non-crystalline In-Zn oxide of metal composition In:Zn = 1:1, O atom (bonded to 4 In; 3.31 Å from the defect) at interstitial H (charge +1; as a hydroxyl; nearest metals In at 2.6 Å, In at 2.6 Å, In at 2.8 Å, Zn at 2.9 Å and Zn at 3.1 Å) / r2SCAN meta-GGA (remark: such values missed their lab check; a learned potential made the glass) / quadrupole coupling C_Q of ¹⁷O 2.49 MHz / field-gradient asymmetry η 0.45
non-crystalline In-Ga oxide of metal composition In:Ga = 2:1, O atom (bonded to 4 In at 2.10 to 2.27 Å), melt-quench model no. 7, without defects / HSE06 on r2SCAN geometries (remark: such values missed their lab check; a learned potential made the glass) / quadrupole coupling C_Q of ¹⁷O 1.97 MHz